DFT results

Q: What does TASK give for a neutral Rb vacancy in RbMnCl2Br in I4/mcm (40-atom cell) (remark: doubtful: the moment doesn't fit the electron count, so bands are partly filled on this k-mesh)?
A: The calculated max. energy gap near EF is 4.437 eV and the calculated energy gap between occupied and unoccupied states is 0.000 eV.

Q: What does r2SCAN give for the (100) GeSY surface in No. 139 (thickness t = 3.7 Å)?
A: The average DOS within approximately ±0.2 eV of the Fermi level is 0.634 states/eV per atom.

Q: What does PBEsol give for the (101̄0) InPd₄Sc₂Y surface in No. 166 (thickness t = 4.0 Å)?
A: The surface energy σ is 1.4 J/m².

Task: estimate the HSE06 result for the (010) GeMn₂Rh₃ surface in No. 65 (thickness t = 6.4 Å).
Answer: magnetic moment per atom 1.6 μB per atom

Task: estimate the r2SCAN result for Mn_Zn in ordered Cd₀.₅Zn₀.₅Te in No. 115 (sublattice concentration 1/8).
Answer: net magnetic moment of the simulation cell (spin only) 5 μB and highest spin moment of any atom 4.509 μB

Q: What does PET-MAD-S 1.6 (machine-learned potential) give for the (0001) Cu₃Mg₃Y surface in No. 176 (thickness t = 10.9 Å)?
A: The surface energy σ is 1.1 J/m².

Q: What does HISS give for a (001) thin film of CsGaHg₂Se₄ (roughly 9 angstroms thick, using the ordered phase's crystallographic axes, outermost mercury atoms replaced by zinc)?
A: The calculated band gap Eg is 3.0 eV.

Task: estimate the HSE12 result for CsRbAs3 in Fmmm.
Answer: calculated band gap Eg 1.0 eV

Q: What does r2SCAN give for neutral Liᵢ in LaS₄Tl₅ in No. 2 (30 atoms per supercell, pure elements as reference)?
A: The ΔEf is -0.6 eV.

Q: What does MACE-MPA-0 (machine-learned potential) give for As₃Ca₃Cu₆PSb₂ in No. 157 (remark: doubtful: the cell and its end members may not have kept one structure)?
A: The ΔE_mix vs. P3m1 CaCu₂AsSb and P3m1 CaCu₂AsP is -1.35 meV atom⁻¹.

Task: estimate the HSE06 result for the (101̄0) Au₃Cu₂Zr₃ surface in No. 189 (thickness t = 11.9 Å).
Answer: calculated band gap Eg 0.0 eV

Q: What does PBEsol give for KMg2Cd2As3 in R-3m?
A: The C44 is 20.10 GPa, the Voigt-Reuss-Hill Poisson ratio ν_VRH is 0.236, the polycrystalline P-wave velocity is 3.982 km s⁻¹, the shear sound speed (polycrystalline) is 2.342 km s⁻¹ and the θD^el is 263.9 K.

Task: estimate the optPBE-vdW result for Ti3FeN in Cmcm (remark: doubtful: it includes the strain energy of another functional's geometry).
Answer: formation enthalpy -1.0 eV atom⁻¹

Task: estimate the optB88-vdW result for Te_As (site 5 of 7) in ordered In₀.₈₇₅Ga₀.₁₂₅P₀.₁₂₅As₀.₈₇₅ in No. 1 (sublattice concentration 1/14).
Answer: calculated energy gap between occupied and unoccupied states 0.000 eV

Task: estimate the LDA result for AlO₄W in No. 164 (remark: doubtful: it includes the strain energy of another functional's geometry).
Answer: formation enthalpy -2.4 eV atom⁻¹

Task: estimate the HSE06 result for the (010) Ge₃O₄ surface in No. 55 (thickness t = 8.4 Å).
Answer: ionisation energy 6.4 eV

Q: What does GLLB-SC give for gallium selenide (GaSe) in No. 12?
A: The calculated lowest direct bandgap is 2.255 eV.
Experiment gives GaSe (phase not stated) a smallest direct gap of 2.0 eV (single crystal, 298 K, E0 reflection peak at zone centre, same for both polarizations).

Task: estimate the LDA result for neutral V_Ca in CaMgP in No. 139 (30 atoms per supercell, pure elements as reference) (remark: doubtful: it includes the strain energy of another functional's geometry).
Answer: ΔEf 2.8 eV

Q: What does HSE12s give for the (010) Ca₅MnP₄ surface in No. 8 (thickness t = 8.1 Å) (remark: not the ground state)?
A: The ionisation energy is 3.3 eV.

Q: What does rVV10 give for neutral Liᵢ in S₅Se₅Sn₄V in No. 156 (45 atoms per supercell, pure elements as reference)?
A: The ΔEf is -1.8 eV.

Task: estimate the PBEsol result for the (100) Ni₂P₂Yb surface in No. 139 (thickness t = 9.6 Å).
Answer: work function Φ 4.1 eV

Task: estimate the LDA result for a neutral Ba vacancy in BaRh2P2 in I4/mmm (25-atom cell).
Answer: average DOS within approximately ±0.4 eV of the Fermi level 0.581 states/eV per atom

Task: estimate the r2SCAN result for the (110) Hf₃Mn₄Ta surface in No. 123 (thickness t = 6.6 Å) (remark: doubtful).
Answer: surface energy σ 1.9 J/m²

Q: What does r2SCAN+D3(BJ) give for Zr substituting for V in NaAgV2O4F4 in P2/c (1 in 8)?
A: The net magnetic moment of the simulation cell (spin only) is 1 μB and the highest spin moment of any atom is 0.342 μB.